MEAM (force field) predicts that CoMn [R-3m, #166] (shear strain of +2.4% between the [11-20] and [0001] directions) has a strain-induced change in total energy of 1.090 meV atom⁻¹ and a tangential stress of 1.263 GPa.